DFT results

r²SCAN+D3(BJ) gives Pt4Ta3Nb [I4/mmm] a formation energy from the elements of -0.70 eV atom⁻¹. r²SCAN+D3(BJ) predicts that CdZn4O5 [C2/m] (remark: doubtful: it includes the strain energy of another functional's geometry) has a formation energy from the elements of -1.47 eV atom⁻¹. HSE06 gives Pd4CuAl3 [P4/mmm] (remark: doubtful: it includes the strain energy of another functional's geometry) a formation energy from the elements of -0.90 eV atom⁻¹. PET-OMat-S+D3(BJ) (machine-learned potential) gives ordered Mg0.5Zn0.5ThN2 [Pmm2, orthorhombic] a formation energy from the elements of -1.18 eV atom⁻¹. LAK gives HfPd2Al [P4/mmm, tetragonal] a formation energy from the elements of -0.63 eV atom⁻¹. HSE06 predicts that Hf3MoSe5Te3 [P3m1, trigonal] (remark: doubtful: it includes the strain energy of another functional's geometry) has a formation energy from the elements of -1.02 eV atom⁻¹. PBEsol predicts that LaAl3C3 [P63/mmc, hexagonal] has a formation energy from the elements of -0.18 eV atom⁻¹. RPA@r²SCAN predicts that Zr2MoAu [P4/mmm] has a formation energy from the elements of -0.32 eV atom⁻¹. GAM predicts that CsRhF6 [R-3, rhombohedral] has a formation energy from the elements of -1.89 eV atom⁻¹. PBEsol predicts that ordered LaSe1.5S0.5 [Imm2, orthorhombic] has a formation energy from the elements of -1.71 eV atom⁻¹. PET-OMat-S (machine-learned potential) predicts that HfTi2 [P-62m, hexagonal] has a formation energy from the elements of 0.04 eV atom⁻¹. r2SCAN predicts that Mn3CoRu5Bi3 [Imm2, orthorhombic] has a formation energy from the elements of 0.13 eV atom⁻¹. PET-OMat-S (machine-learned potential) predicts that Ta3NbW2Ru2 [Pmm2] has a formation energy from the elements of -0.25 eV atom⁻¹. SOGGA predicts that chalcopyrite LiInSe2 [I-42d, tetragonal] (remark: doubtful: it includes the strain energy of another functional's geometry) has a formation energy from the elements of -0.79 eV atom⁻¹. r2SCAN gives AgCuTl2S4 [I-42m, tetragonal] a formation energy from the elements of -0.29 eV atom⁻¹. SevenNet-0 (machine-learned potential) predicts that CuSiAsO [R3m] has a formation energy from the elements of -0.54 eV atom⁻¹. SCAN gives TiSiSb [P4/nmm, tetragonal] (remark: doubtful: it includes the strain energy of another functional's geometry) a formation energy from the elements of -0.49 eV atom⁻¹. HSE06 gives ScNb3Zr2 [P-62m] (remark: doubtful: it includes the strain energy of another functional's geometry) a formation energy from the elements of 0.24 eV atom⁻¹. r2SCAN gives WSi2C3 [P3m1] a formation energy from the elements of 0.06 eV atom⁻¹. r2SCAN gives AsCl2Br [P1, triclinic] (remark: doubtful: it includes the strain energy of another functional's geometry) a formation energy from the elements of -0.75 eV atom⁻¹. r²SCAN+SOC predicts that HfZrAg [I4mm, tetragonal] has a formation energy from the elements of -0.11 eV atom⁻¹. HSE06 predicts that ordered CdGe0.5Sn1.5Se3 [C2/m, monoclinic] (remark: doubtful: it includes the strain energy of another functional's geometry) has a formation energy from the elements of -0.39 eV atom⁻¹. OFR2 gives Ni2AuCd [P4/mmm, tetragonal] a formation energy from the elements of 0.05 eV atom⁻¹. rev-vdW-DF2 gives HfRu2In [Fm-3m, cubic] a formation energy from the elements of -0.40 eV atom⁻¹.